Calculated properties

DFT (PBEsol) run on MoAlB3 (space group No. 8) finished: average Mo-site bond length (11 nearest neighbors) = 2.390 angstrom